DFT results

r2SCAN+rVV10 predicts that the ligand transfer F* + SOCl2 → Cl* + SOFCl, which hands Cl to a top La atom (originally bonded to 9 F) on (0001) LaF3 surface (cell area 1.33 nm²) has a r(Cl-La) at the TS, bond formed of 2.77 Å, a r(S-F) at the TS, bond formed of 1.87 Å, a sulfur-chlorine distance in the transition-state geometry, for the bond that breaks of 3.08 Å, a r‡(F-La), shorter of two cleaved bonds of 2.56 Å, a F-La distance at the transition state, a bond that the reaction breaks, longer of two of 2.89 Å and a lower-bound estimate of the imaginary harmonic frequency at the transition state of 220 cm⁻¹.